Computed values

| Crystal | Case | Method | Remark | Thermochemical threshold energy at 0 K [eV] |
|---|---|---|---|---|
| the gas-phase ion-pair formation e⁻ + Cr(CO)4(CNMe) → Cr(CO)3(CNMe)⁻ + CO⁺ + e⁻ | CNMe: methyl isocyanide | r2SCAN-D4//ωB97X-D3(BJ) | not checked against measurements | 14.08 |
| gas-phase dissociative electron attachment e⁻ + Ni(OH)(dmamp) → Ni(dmamp) + OH⁻ | dmamp: 1-dimethylamino-2-methyl-2-propoxo | PBE0-D3(BJ)//ωB97X-D3(BJ) | not checked against measurements | 2.56 |
| gas-phase dissociative electron attachment e⁻ + SbH2(OSiMe3) → SbH2 + OSiMe3⁻ | - | CCSD(T)//ωB97X-D3(BJ) | not checked against measurements | 0.47 |
| gas-phase dissociative electron attachment e⁻ + Al(allyl)3 → Al(allyl)2 + allyl⁻ | - | CCSD(T)//ωB97X-D3(BJ) | not checked against measurements | 2.31 |
| gas-phase dissociative ionization e⁻ + La(NH2)(OiPr)2 → La(NH2)(OiPr)⁺ + OiPr + 2 e⁻ | - | r2SCAN-D4//ωB97X-D3(BJ) | not checked against measurements | 9.23 |
| gas-phase dissociative electron attachment e⁻ + GaMe3(py) → GaMe2(py) + CH3⁻ | py: pyridine | ωB97M-V//ωB97X-D3(BJ) | not checked against measurements | 3.04 |
| gas-phase ion-pair formation e⁻ + Y(iPr)Cl2 → Y(iPr)Cl⁺ + Cl⁻ + e⁻ | - | ωB97M-V//ωB97X-D3(BJ) | not checked against measurements | 7.40 |
| gas-phase dissociative ionization e⁻ + GeCl2(NMe3) → GeCl(NMe3)⁺ + Cl + 2 e⁻ | - | CCSD(T)//ωB97X-D3(BJ) | not checked against measurements | 10.12 |